Computed values

monoclinic Bi₃HfHgLa in P2₁/m, monoclinic | r2SCAN | mean distance from the Bi site to its first shell of neighbours: 3.122 Å